Calculated properties

cubic Tl2AgIrCl6 (Fm-3m) by r²SCAN+rVV10 -> first-neighbor distance r(Ir–Cl) 2.35 Å, first-neighbor distance r(Ag–Cl) 2.62 Å, first-neighbor distance r(Tl–Cl) 3.51 Å
BaSc(PO4)2 (P-3m1) by r2SCAN meta-GGA -> J_s 0.065 T, spin polarisation P(E_F) -98 %
orthorhombic RbScF4 (Cmcm) by r2SCAN meta-GGA -> cell volume per atom 17.7 A^3/atom
tetragonal BaRh2In2 (P4/nmm) by r2SCAN meta-GGA -> elastic stiffness constant C11 118 GPa, elastic stiffness constant C12 50.2 GPa, elastic stiffness constant C13 69.8 GPa, elastic stiffness constant C33 111 GPa, elastic stiffness constant C44 15.8 GPa, elastic stiffness constant C66 23.2 GPa
cubic KIrO3 (Pn-3) by r2SCAN meta-GGA -> G 48.0 GPa, elastic modulus 125 GPa, Poisson's ratio σ 0.30, calculated density 6.58 g/cm^3, bulk modulus under hydrostatic loading 103 GPa, universal anisotropic index 0.23 [experiment: density = 6.5 g/cm³ (KSbO3 type)]
monoclinic ordered Sr1.5Ca0.5Pt (C2/m) by r2SCAN meta-GGA -> cell volume per atom 34.6 A^3/atom
orthorhombic Y2Mg3Ni2 (Cmmm) by r2SCAN meta-GGA -> cell volume per atom 21.5 A^3/atom
tetragonal MgCo2NiC (P4/mmm) by r2SCAN meta-GGA -> first-neighbor distance r(Co–C) 1.89 Å, first-neighbor distance r(Ni–C) 1.90 Å, first-neighbor distance r(Mg–Ni) 2.68 Å
orthorhombic Ti2Co2In (Cmmm) by r2SCAN meta-GGA -> first-neighbor distance r(Ti–Co) 2.48 Å, first-neighbor distance r(Co–In) 2.56 Å
CsRbTiS3 (C2/m) by r²SCAN+rVV10 -> elastic stiffness constant C46 -0.2 GPa
monoclinic Na3PaHf2S6 (C2/m) by r2SCAN meta-GGA -> first-neighbor distance r(Hf–S) 2.60 Å, first-neighbor distance r(Pa–S) 2.73 Å, first-neighbor distance r(Na–S) 2.77 Å
Co2HfGa (Fm-3m) by r2SCAN meta-GGA -> first-neighbor distance r(Co–Ga) 2.61 Å, first-neighbor distance r(Co–Hf) 2.61 Å
orthorhombic SrMgPtGa2 (Imm2) by r2SCAN meta-GGA -> cell volume per atom 21.4 A^3/atom
Cs3Te2S (P-62m) by r²SCAN+rVV10 -> electron occupation of the 3p subshell per sulfur atom 4.9, occupied S 3p band center relative to the valence band maximum -2.06 eV
orthorhombic TaRh2Au (Pmmn) by r2SCAN meta-GGA -> plasma frequency ω_p 3.51 eV, root-mean-square Fermi velocity 3.61 ×10⁵ m/s, ρ_0λ product 16.4 ×10⁻¹⁶ Ω m², min. plasma freq. 3.00 eV, largest principal plasma frequency 3.85 eV, ρ × λ (best axis) 13.2 ×10⁻¹⁶ Ω m²
rhombohedral ordered Ba0.75Sr0.25Pt2 (R3m) by r2SCAN meta-GGA -> interband contribution to ε_2 at 3 eV 8.4, interband contribution to ε_2 at 5 eV 7.6